r²SCAN gives Mo5Ge3 in I4/mcm (face: (1 1 0), rich: Ge) a surface energy of the most stable (110) termination in the Ge-rich limit of 1.31 J/m^2 and a WF of the (110) termination with the lowest surface energy at the Ge-rich chemical potential limit of 4.77 eV.